Simulation summary

| compound | system | method | min. Cu-Cu bond distance [angstrom] | longest Cu–Cu bond [angstrom] | d(Cu–As_ads) [angstrom] |
|---|---|---|---|---|---|
| clean Cu(111) | surface Cu atom (bonded to 9 Cu, and to As of the adsorbate; 0.1 Å above the adsorbate-free surface's top heavy atom) beside intact adsorbed As(NMe2)3, surface coverage 1.14 nm⁻² | r2SCAN+rVV10 | 2.51 | 2.60 | 2.34 |